First-principles data

PET-OMat-S (machine-learned potential) predicts that a neutral Zn-site vacancy in Zn2GeO4 [I-42d, tetragonal] (28-atom cell, from the pure elements) has an energy of formation of 6.15 eV.

DFT (PBEsol) gives the (11-20) face of intermetallic PdNi [R-3m, rhombohedral] (5.4 Å film) a WF of 4.55 eV.

DFT (PBE) predicts that RbK3Hg2O4 [Amm2] (remark: doubtful) has an effective mass of electrons of 0.81 m_0.

PET-OMat-S (machine-learned potential) gives the nickel cobalt germanide NiCo2Ge2 [P3m1, trigonal] a lowest optical-branch frequency at the BZ center (negative for an imaginary mode) of 92.95 1/cm.

r2SCAN meta-GGA predicts that the (100) surface of YSc2InN4 [I-4m2] (11.6 Å film) has an ionization energy of 3.81 eV.

PBE0@PBE gives a freestanding sheet of Sb4Se3Te3 a theoretical maximum bandgap in the neighbourhood of the Fermi energy of 1.141 eV and a theoretical HOMO-LUMO gap of 1.141 eV.

DFT (PBEsol) gives the (010) face of lead zinc oxide PbZnO2 [P21/m, monoclinic] (12.9 Å film) (remark: doubtful: the cells may differ in a second way, such as a distortion that only some of them made, so their differences needn't come from the stated change) a conduction band minimum below the vacuum level of 2.98 eV.

vdW-DF-cx predicts that a sheet of Ge2SSe [Pmc21] (2 layers) (remark: doubtful) has a conduction band minimum below the vacuum level of 3.43 eV.

MEAM (force field) gives intermetallic FePd [R-3m, rhombohedral] a C44 of 30.84 GPa, a Poisson's ratio (Voigt–Reuss–Hill average) of 0.372, a polycrystalline longitudinal sound velocity of 4.862 km s⁻¹, an aggregate shear-wave velocity VS of 2.198 km s⁻¹ and an elastic-constant Debye temperature TD of 308.5 K.

HSE06 hybrid DFT gives a freestanding sheet of As2Se3 [C2/m, monoclinic] (2 layers) (remark: doubtful: the k-points may have missed a band edge, or a crossing of bands) an ionization energy of 5.56 eV.

WC predicts that substitutional Cd on the Ga site (site 1 of 2) in indium gallium phosphide InGa2P3 [P3m1, trigonal] (1 in 8) (remark: doubtful: it includes the strain energy of another functional's geometry) has a substitution energy of 1.27 eV.

DFT (PBE) gives Nb2Mo2Se3S3 [Pm] a density of states within about 0.4 eV of the Fermi energy of 0.436 states/eV per atom and a ΔE_mix vs. P21/m NbMoSe3 and P21/m NbMoS3 of 12.02 meV/atom.

DFT (PBEsol) gives a neutral Rh interstitial in BaSrRh4Ge4 [C2/m] (30-atom cell) a density of states within about 0.4 eV of the Fermi energy of 0.358 states/eV per atom.

DFT (PBEsol) predicts that the (10-10) face of wurtzite AlN [P63mc, hexagonal] (5.4 Å film) (remark: doubtful: it includes the strain energy of another functional's geometry) has a surface energy γ of 2.12 J m-2.

Measurements on BiOBr (P4/nmm) find a formation enthalpy of -297 kJ/mol, or -1.03 eV/atom. rVV10 gives tetragonal BiOBr [P4/nmm, tetragonal] a heat of formation of -1.38 eV/atom.

DFT (PBEsol) gives C substituting for N (site 1 of 2) in β-Si3N4 [P63/m] (1 in 16) (remark: doubtful) a substitution energy of 3.71 eV.

SevenNet-l3i5+D3(BJ) (machine-learned potential) gives Ga substituting for Zn (next to 4 S) in CdZnSSe [R3m] (1 in 8) a substitution energy of 0.45 eV.

DFT (PBEsol) gives neutral antisite Cu on the Ni sublattice in intermetallic Ni2CuAl3 [Cmmm, orthorhombic] (24-atom cell, from the pure elements) an energy of formation of 0.94 eV.

DFT-LDA gives the (010) surface of W2Si3Ge [Amm2] (9.1 Å film) (remark: doubtful) a density of states within about 0.2 eV of the Fermi energy of 0.493 states/eV per atom.

DFT (PBE) predicts that the (100) surface of HfSnO4 [C2/m] (10.5 Å film) has an ionization energy of 5.96 eV.

r2SCAN meta-GGA predicts that substitutional Se on the Cl site in antiperovskite Na3OCl (1 in 8) has a substitution energy of 2.43 eV.

r2SCAN meta-GGA gives the (10-10) surface of Ba2SrPt3Sb3 [R32] (4.5 Å film) (remark: doubtful: it includes the strain energy of another functional's geometry) a surface energy γ of 0.59 J m-2.

r2SCAN meta-GGA gives V substituting for Ta (site 2 of 2) in Ta3WN4 [P-6m2] (1 in 12) a substitution energy of -0.06 eV.

DFT (PBEsol) predicts that the (100) surface of Ga2Ta3 [P4/mbm] (6.8 Å film) has a theoretical energy gap of 0.00 eV.

DFT (PBE) gives Cu6AsPS8 [Pm] a cell volume per atom of 18.3 A^3/atom.

DFT-LDA predicts that the (110) surface of Pb6S3SeTe2 [P2/m] (11.5 Å film) has a conduction band minimum below the vacuum level of 4.33 eV.

SCAN predicts that InGaAlAs3 [Imm2] has a theoretical direct gap Eg,dir of 0.810 eV.

PET-OMAD-S+D3(BJ) (machine-learned potential) gives the (10-10) face of wurtzite MgTe [P63mc, hexagonal] (12.0 Å film) a surface energy γ of 0.50 J m-2.

rVV10 gives Sn6C5Ge [P3m1, trigonal] a density of states within about 0.4 eV of the Fermi energy of 0.216 states/eV per atom.

DFT (PBEsol) predicts that the (010) surface of Ni2InSb [Pmn21] (18.3 Å film) has a density of states within about 0.2 eV of the Fermi energy of 0.530 states/eV per atom.

r2SCAN+rVV10 gives In6SbAs2P3 [P31m] a modulus of rigidity (Hill average) of 29.08 GPa, a modulus of elasticity (Hill average) of 75.38 GPa, a highest Gamma-point phonon wavenumber of the calculated cell of 315.2 1/cm, a ΔE_mix vs. P3m1 In2AsP and P3m1 In2SbP of -0.725 meV/atom, a Poisson's ratio (Voigt–Reuss–Hill average) of 0.296 and an empirically estimated Vickers hardness of 4.391 GPa.

DFT (PBE) predicts that a neutral Si-site vacancy (next to 3 Nb, 4 Sc and 2 Si) in scandium niobium silicide ScNbSi2 [Pmc21, orthorhombic] (32-atom cell) has a density of states within about 0.4 eV of the Fermi energy of 0.475 states/eV per atom.